At the vdW-DF2 level, Cd₈SeSTe₆ (space group Pm, monoclinic) (remark: doubtful: it includes the strain energy of another functional's geometry) shows a mixing energy relative to Cd₄STe₃ and Cd₄SeTe₃ in the R3m structure of -0.550 meV atom⁻¹.